DFT results

HSE06 predicts that Cs1 Nb1 S6 [Cc] has a computed energy band gap of 2.7 eV. r2SCAN+rVV10 predicts that Bi2 Cs1 Pb2 Rb1 [Imm2] has a computed min. direct gap (incl. SOC) of 0.31 eV. r2SCAN+U+rVV10 gives Cr1 F6 In1 Sb1 [P1] a formation energy of -2.3 eV/atom. HSE06 gives MnSc2PuO8 [Cmmm] a computed energy band gap of 1.7 eV. r²SCAN predicts that Ag3 Au1 Zn4 [I4/mmm] has a computed energy band gap of 0.0 eV. r2SCAN+U predicts that CuV2(P2O7)2 [P21/c] has a net magnetic moment μ of 0.1 μB/atom. r²SCAN gives As3 C1 Sc8 Te4 [R-3m] an average Bader volume of Sc of 11.5 Å3, an average Bader volume of C of 21.9 Å3, an average Bader volume of As of 30.4 Å3 and an average Bader volume of Te of 36.1 Å3. r²SCAN gives O2 Si1 [Cmcm] an energy separation between the two highest valence bands of 0.09 eV.